According to GGA-PBEsol, SD-Li2PNO2 ((010) biaxial strain, ε = +2%) has a total (electronic + ionic) dielectric constant of 6.8.
At the GGA-PBEsol level, a sheet of MoTe4Br (+2% uniaxial strain in its plane, at right angles to a shortest lattice vector, other dimensions held) (remark: without LO-TO splitting) shows a highest-frequency Γ mode without LO–TO splitting of 287 cm^-1.
At the PBE+D3(BJ) level, SnMoS4 (tin molybdenum sulfide) (#187) ((0001) biaxial strain, ε = -0.75%) shows a lowest Γ-point phonon frequency excluding acoustic modes (imaginary reported as negative) of 35.38 cm^-1.
According to GGA-PBEsol, aluminum oxide (#160) has a bulk modulus K of 223 GPa. In the lab, Al2O3 (corundum, R-3c) shows a bulk modulus of 251 GPa (adiabatic).
According to GGA-PBE, GeSi2 (#156) has a calculated energy gap of 0.20 eV.
According to rev-vdW-DF2, Bi2PCl (#156) has a calculated energy gap of 0.00 eV.
According to GGA-PBEsol, GeSi5C5Sn (#8) (+1.2% [100]/[010] shear strain) has a calculated energy gap of 0.00 eV.
According to DFT-LDA, TaNbC2 (tantalum niobium carbide) (#187) ((0001) biaxial strain, ε = -0.8%) has a lowest Γ-point phonon frequency excluding acoustic modes (imaginary reported as negative) of 131.1 cm^-1.
At the r²SCAN level, Ba3HfSn2O9 (barium hafnium tin oxide) (#65) shows a calculated smallest direct gap of 3.124 eV.
According to PW91, the W-Pt compound WPt3 (#139) ((001) biaxial strain, ε = -1.5%) has an electronic density of states near the Fermi level (within about 0.2 eV) of 0.646 states/eV per atom and an average v_F of 4.678 10⁵ m/s.
At the GGA-PBE level, CaHgZn2S4 (calcium mercury zinc sulfide) (#156) shows a lowest Γ-point phonon frequency excluding acoustic modes (imaginary reported as negative) of 12.30 cm^-1.
At the PBE+D3 level, Mg2AsCl (#160) ((0001) plane strained biaxially by +3%, remaining dimensions unchanged) shows a calculated energy gap of 0.00 eV.
At the GGA-PBEsol level, H2ZnSiO4 (#6) shows an electron effective mass m* of 0.36 m₀.
According to MACE-MPA-0 (machine-learned potential), a nanosheet of PbMnCl2I2 (biaxially strained in plane by +4.8%) has a strain-induced change in total energy of 22.84 meV/atom and a mean in-plane stress (σ_xx + σ_yy)/2 (negative in compression) of 1.349 N/m.
At the DFT-LDA level, YAlN2 (R-3m) (remark: without LO-TO splitting) shows a highest-frequency Γ mode without LO–TO splitting of 634 cm^-1.
At the DFT-LDA level, Mo4SSe7 (#156) ((0001) biaxial strain, ε = -0.5%) shows a hole effective mass (harmonic mean over directions) of 1.120 m₀.